{"formula": "gaseous BH2F⁺", "case": "doublet, cation of: fluoroborane", "xc": "ωB97X-D3(BJ)", "boron–hydrogen distance (centre to ligand) [Å]": 1.285, "boron–fluorine distance [Å]": 1.241, "θ_min(F–B–H) [°]": 135, "θ_max(F–B–H) [°]": 136, "angle between two B–H bonds [°]": 89}
{"formula": "interstitial H in amorphous Ga-Zn oxide (Ga:Zn = 2:1)", "case": "168-atom sample no. 3, Fermi level at the conduction band minimum, against ½H2", "xc": "HISS", "remark": "a learned potential made the glass; not checked against measurements; includes a lasting rearrangement of the glass", "formation energy E_f at the most favorable site for OH with two neighboring trapped electrons at charge -1 [eV]": -0.41}
{"formula": "AlN", "case": "Pt dopant on an Al site (Pt_Al), minimum-energy configuration at every charge state", "xc": "hybrid DFT (HSE06)", "remark": "not checked against measurements", "hydrostatic strain-induced shift in formation energy for charge state q = 0 at ΔV/V = -1.5% [meV]": 154, "hydrostatic strain-induced shift in formation energy for charge state q = 0 at ΔV/V = +1.5% [meV]": -149, "ΔE_form (-2% biaxial strain, (001) plane, q = 0) [meV]": 222, "ΔE_form (+2% biaxial strain, (001) plane, q = 0) [meV]": -246, "strain-induced shift in formation energy for the lowest-energy defect orientation, uniaxial stress along [100], -1% strain, q = 0 [meV]": 40, "strain-induced shift in formation energy for the lowest-energy defect orientation, uniaxial stress along [100], +1% strain, q = 0 [meV]": -44}
{"formula": "am-InGaZnO4", "case": "In atom (with a share of the trapped electrons; neighbours O at 2.12, 2.15, 2.26 and 2.29 Å; nearest metal Zn at 2.99 Å; 2.86 Å from the defect) at interstitial H (charge -1; as a hydroxyl; nearest metals Zn at 2.6 Å, Zn at 2.7 Å, In at 2.7 Å, In at 2.9 Å and Zn at 3.4 Å)", "xc": "DFT (r2SCAN)", "remark": "not checked against measurements; a learned potential made the glass; it may ionize in a larger cell; metals trap two of the electrons, and in HSE06 such forms are almost never as stable as charge +1; without the cell's charged background, about 0.2 eV higher per unit of positive charge; with the core hole its sign may differ", "initial-state In 1s core-level shift (CLS) from the mean In binding energy in the defect-free film [eV]": 0.12, "In 1s binding energy shift in the initial-state approximation, relative to the same atom without the defect [eV]": -0.39}
{"formula": "the reaction MoO(OH)* + H* → MoO* + H2O* on Si-terminated Mo3Si(110)", "xc": "RPBE//rev-vdW-DF2", "remark": "this method puts whole depositions too far uphill", "reaction energy with each species adsorbed separately [eV]": 0.60}
{"formula": "the gas-phase dissociative ionization e⁻ + ScCl2(SMe) → ScCl2⁺ + SMe + 2 e⁻", "xc": "B2GP-PLYP-D3(BJ)//ωB97X-D3(BJ)", "remark": "not checked against measurements", "thermodynamic threshold energy at 0 K [eV]": 10.89}
{"formula": "MgO", "case": "As dopant on a Mg site (As_Mg), q = +3, no scattering by free electrons or holes", "xc": "r2SCAN + T-matrix and Boltzmann transport", "remark": "this method missed its lab check on dopants that give free carriers; the defect's scattering is probably a little low", "κ_lat(300 K) at a defect concentration of 1×10¹⁷ cm⁻³ [W/mK]": 53.8, "phonon thermal conductivity at 300 K and a defect density of 1 × 10¹⁸ cm⁻³ [W/mK]": 53.5, "κ_L at 300 K with 1 × 10¹⁹ defects/cm³ [W/mK]": 51.6, "κ_ph (T = 300 K, N_def = 1 × 10²⁰ cm⁻³) [W/mK]": 39.8, "lattice thermal conductivity at 300 K for a defect concentration of 1 × 10²¹ cm⁻³ [W/mK]": 19.5}
{"formula": "gas-phase dissociative electron attachment e⁻ + SiEtCl2 → SiEtCl⁻ + Cl", "xc": "B2GP-PLYP-D3(BJ)//ωB97X-D3(BJ)", "remark": "not checked against measurements", "thermodynamic threshold energy at 0 K [eV]": 2.54}
{"formula": "Cl dopant at the O site of amorphous In-Ga-O with cation ratio In:Ga = 1:2", "case": "on a threefold-coordinated O site with Ga neighbors at 1.87, 1.88 and 2.04 Å in the pristine host", "xc": "hybrid DFT (HSE06)", "remark": "a learned potential made the glass; not checked against measurements; one site in one model", "(+/-) CTL below the CBM [eV]": -0.75}
{"formula": "gas-phase dissociative electron attachment e⁻ + Mo(Me-amd)2 → Mo(Me-amd)⁻ + Me-amd", "case": "Me-amd: N,N'-dimethylacetamidinato", "xc": "r2SCAN-D4//ωB97X-D3(BJ)", "remark": "not checked against measurements; a ground state's spin is unsure", "thermodynamic threshold energy at 0 K [eV]": 4.00}
{"formula": "the gas-phase reaction Hf(vinyl)(OMe)3 → HfH(OMe)3 + C2H2", "xc": "transition-state theory on PBE0-D3(BJ)", "remark": "not checked against measurements", "log10 of the HPL rate constant k∞ in s⁻¹ at 200 °C": -10.1, "log10 of the HPL rate constant k∞ in s⁻¹ at 300 °C": -6.0, "log10 of the HPL rate constant k∞ in s⁻¹ at 400 °C": -3.1}
{"formula": "a-In–Ga–Zn–O with cation ratio In:Ga:Zn = 5:1:6", "case": "Zn atom (bonded to 4 O; 3.84 Å from the defect) at an O vacancy holding one H (charge -1; as H on metal; the missing O was bonded to 2 In and 2 Zn; nearest metals Zn at 2.0 Å, Zn at 2.1 Å, In at 2.1 Å, In at 2.3 Å and In at 3.7 Å)", "xc": "DFT (r2SCAN)", "remark": "such values missed their lab check; a learned potential made the glass; metals trap two of the electrons, and in HSE06 such forms are almost never as stable as charge +1; includes a lasting rearrangement of the glass", "⁶⁷Zn NQCC (C_Q) [MHz]": -21.0, "quadrupole asymmetry parameter η": 0.82}
{"formula": "hexagonal wurtzite Al0.83Sc0.17N with compensating cation and N vacancies at sublattice site fractions of 2.08% and 2.08% respectively", "case": "stress-free, Al39Sc8N47 SQS supercell, one configuration", "xc": "hybrid DFT (HSE06)", "remark": "this method missed its lab check", "theoretical energy gap (counting any defect levels) [eV]": 2.19}
{"formula": "splitting of CHNH* into CH* + NH* on the mixed cobalt/silicon-terminated CoSi(100) surface", "xc": "harmonic transition-state theory on rev-vdW-DF2", "remark": "this method missed its lab check on barriers", "lg(k_fwd/s⁻¹) at 200 °C": 0.0, "lg(k_fwd/s⁻¹) at 300 °C": 2.3, "lg(k_fwd/s⁻¹) at 400 °C": 3.9, "log10(k_rev/s⁻¹) at 300 °C, per site at unit coverages": 2.0}
{"formula": "the gas-phase reaction CHI3 → CHI2 + I", "xc": "PBE0-D3(BJ)", "BDE_298 [kJ mol⁻¹]": 178.0, "ΔS(298 K, 1 bar) for the reaction [J/(mol K)]": 146}
{"formula": "Zn and Si co-doped wurtzite Al0.75Sc0.25N (8.33% and 8.33% of cation sites, respectively)", "case": "unstressed, one Al28Sc12Si4Zn4N48 SQS, uniform polarity inversion across the flat-layer hexagonal state", "xc": "DFT (LDA)", "remark": "not checked against measurements", "polarization switching barrier [meV per formula unit]": 112.0, "E_reversed − E_initial (dopants fixed in place) [meV per formula unit]": 8.0, "P_s = ΔP/2 along the c axis [μC cm⁻²]": 117.7}